Crystal & Case & Functional & Remark & Highest zone-center phonon frequency [cm-1] \\
\hline
rock-salt ytterbium monoselenide & (001) in-plane biaxial strain of +2% & GGA-PBEsol & without LO-TO splitting & 145 \\